Simulation summary

r²SCAN+rVV10 gives WZ Zn0.67Mg0.33O(0001) between B-terminated ZrB2(0001) plates with no voltage across them (8 cation monolayers, ordered supercell with zigzag chains of the less abundant cation, AlB2-type ZrB2 strained to match the film in-plane, atomically abrupt single-domain model, layers indexed from the P-tail interface) (remark: not checked against measurements) a layer-projected DOS at the Fermi energy, cation layer 1 of 0.027 per eV per cation, a layer-projected DOS at the Fermi energy, cation layer 2 of 0.028 per eV per cation, a layer-projected DOS at the Fermi energy, cation layer 3 of 0.017 per eV per cation, a layer-projected DOS at the Fermi energy, cation layer 4 of 0.0064 per eV per cation, a layer-projected DOS at the Fermi energy, cation layer 5 of 0.0018 per eV per cation and a layer-projected DOS at the Fermi energy, cation layer 6 of 0.00049 per eV per cation.

r²SCAN+rVV10 gives (0001)-oriented wurtzite AlN between shorted (111)-oriented aluminum electrodes (single-domain film of 12 cation layers, sharp interfaces, fcc Al electrodes strained to the film lattice, layer 1 at the interface P points away from) (remark: not checked against measurements; an electrode reconstructed) a layer-projected DOS at the Fermi energy, cation layer 1 of 0.0036 per eV per cation, a layer-projected DOS at the Fermi energy, cation layer 2 of 0.00035 per eV per cation, a layer-projected DOS at the Fermi energy, cation layer 3 of 3.3e-05 per eV per cation, a layer-projected DOS at the Fermi energy, cation layer 4 of 3.4e-06 per eV per cation, a layer-projected DOS at the Fermi energy, cation layer 5 of 3.5e-07 per eV per cation and a layer-projected DOS at the Fermi energy, cation layer 6 of 7.7e-08 per eV per cation.

r²SCAN+rVV10 predicts that a shorted capacitor of polar (Pca21) Hf0.5Zr0.5O2 (111) between Pt(111) electrodes (6 cation planes thick, ordered alloy, fcc Pt strained to fit the film, abrupt single-domain model, polarization counted from cubic fluorite, with 1/2 H added for each outermost cation at its top interface, polarized toward the top interface, planes counted from the interface that the polarization points away from) (remark: not checked against measurements; an electrode reconstructed) has a layer-projected DOS at the Fermi energy, cation layer 1 of 0.030 per eV per cation, a layer-projected DOS at the Fermi energy, cation layer 2 of 0.0020 per eV per cation, a layer-projected DOS at the Fermi energy, cation layer 3 of 0.00012 per eV per cation, a layer-projected DOS at the Fermi energy, cation layer 4 of 0.00013 per eV per cation, a layer-projected DOS at the Fermi energy, cation layer 5 of 0.0023 per eV per cation and a layer-projected DOS at the Fermi energy, cation layer 6 of 0.038 per eV per cation.

r²SCAN+rVV10 gives a shorted capacitor of wurtzite Al0.67Sc0.33N (0001) between Al(111) electrodes (8 cation planes thick, ordered alloy with zigzag chains of the rarer cation, fcc Al strained to fit the film, abrupt single-domain model, polarized from bottom to top, with one N vacancy in the outermost layer at the top interface, one per 55 Å², neutral cell, planes counted from the interface that the polarization points away from) (remark: not checked against measurements; an electrode reconstructed) a layer-projected DOS at the Fermi energy, cation layer 1 of 0.036 per eV per cation, a layer-projected DOS at the Fermi energy, cation layer 2 of 0.0041 per eV per cation, a layer-projected DOS at the Fermi energy, cation layer 3 of 0.00062 per eV per cation, a layer-projected DOS at the Fermi energy, cation layer 4 of 0.00018 per eV per cation, a layer-projected DOS at the Fermi energy, cation layer 5 of 0.00036 per eV per cation and a layer-projected DOS at the Fermi energy, cation layer 6 of 0.0018 per eV per cation.

r²SCAN+rVV10 predicts that a shorted FeCAP made of (001)-oriented Pca21 Hf0.5Zr0.5O2 and (111)-oriented, tantalum-terminated TaN electrodes (8 cation planes thick, ordered alloy, rock-salt TaN strained to fit the film, abrupt single-domain model, polarization counted from cubic fluorite, with 1 O removed for each outermost cation at its top interface, polarized toward the top interface, planes counted from the interface that the polarization points away from) (remark: not checked against measurements; an electrode reconstructed) has a layer-projected DOS at the Fermi energy, cation layer 1 of 0.31 per eV per cation, a layer-projected DOS at the Fermi energy, cation layer 2 of 0.016 per eV per cation, a layer-projected DOS at the Fermi energy, cation layer 3 of 0.0018 per eV per cation, a layer-projected DOS at the Fermi energy, cation layer 4 of 0.00026 per eV per cation, a layer-projected DOS at the Fermi energy, cation layer 5 of 0.00054 per eV per cation and a layer-projected DOS at the Fermi energy, cation layer 6 of 0.0066 per eV per cation.

r²SCAN+rVV10 gives a Pca2_1 ZrO2(111) ferroelectric capacitor with Pd(111) electrodes under short-circuit boundary conditions (6 cation layers, fcc Pd electrodes strained to the film's in-plane lattice, abrupt interfaces, single domain, polarization referenced to cubic fluorite, layer 1 at the interface the polarization points away from) (remark: not checked against measurements) a layer-projected DOS at the Fermi energy, cation layer 1 of 0.032 per eV per cation, a layer-projected DOS at the Fermi energy, cation layer 2 of 0.0020 per eV per cation, a layer-projected DOS at the Fermi energy, cation layer 3 of 0.00011 per eV per cation, a layer-projected DOS at the Fermi energy, cation layer 4 of 0.00013 per eV per cation, a layer-projected DOS at the Fermi energy, cation layer 5 of 0.0022 per eV per cation and a layer-projected DOS at the Fermi energy, cation layer 6 of 0.034 per eV per cation.

r²SCAN+rVV10 gives a wurtzite-phase Ga0.67Sc0.33N (0001) layer between two grounded Al-terminated NiAl (001) contacts (8 cation monolayers, ordered supercell with zigzag chains of the less abundant cation, CsCl-type NiAl strained to match the film in-plane, atomically abrupt single-domain model, layers indexed from the P-tail interface) (remark: not checked against measurements) a layer-projected DOS at the Fermi energy, cation layer 1 of 0.024 per eV per cation, a layer-projected DOS at the Fermi energy, cation layer 2 of 0.0023 per eV per cation, a layer-projected DOS at the Fermi energy, cation layer 3 of 0.00055 per eV per cation, a layer-projected DOS at the Fermi energy, cation layer 4 of 0.00014 per eV per cation, a layer-projected DOS at the Fermi energy, cation layer 5 of 0.00017 per eV per cation and a layer-projected DOS at the Fermi energy, cation layer 6 of 0.0011 per eV per cation.

r²SCAN+rVV10 predicts that a shorted FeCAP made of (001)-oriented Pca21 Hf0.5Zr0.5O2 and (111)-oriented, nitrogen-terminated TiN electrodes (8 cation planes thick, ordered alloy, rock-salt TiN strained to fit the film, abrupt single-domain model, polarization counted from cubic fluorite, with 1/2 O removed for each outermost cation at its top interface, polarized away from the top interface, planes counted from the interface that the polarization points away from) (remark: not checked against measurements) has a layer-projected DOS at the Fermi energy, cation layer 1 of 0.016 per eV per cation, a layer-projected DOS at the Fermi energy, cation layer 2 of 0.00052 per eV per cation, a layer-projected DOS at the Fermi energy, cation layer 3 of 4e-05 per eV per cation, a layer-projected DOS at the Fermi energy, cation layer 4 of 3.5e-06 per eV per cation, a layer-projected DOS at the Fermi energy, cation layer 5 of 6.6e-06 per eV per cation and a layer-projected DOS at the Fermi energy, cation layer 6 of 7.5e-05 per eV per cation.

r²SCAN+rVV10 gives (0001)-oriented wurtzite AlN between shorted (111)-oriented vanadium electrodes (8 cation planes thick, bcc V strained to fit the film, abrupt single-domain model, planes counted from the interface that the polarization points away from) (remark: not checked against measurements; an electrode reconstructed) a layer-projected DOS at the Fermi energy, cation layer 1 of 0.0087 per eV per cation, a layer-projected DOS at the Fermi energy, cation layer 2 of 0.00066 per eV per cation, a layer-projected DOS at the Fermi energy, cation layer 3 of 7.9e-05 per eV per cation, a layer-projected DOS at the Fermi energy, cation layer 4 of 1.3e-05 per eV per cation, a layer-projected DOS at the Fermi energy, cation layer 5 of 5.8e-05 per eV per cation and a layer-projected DOS at the Fermi energy, cation layer 6 of 0.00046 per eV per cation.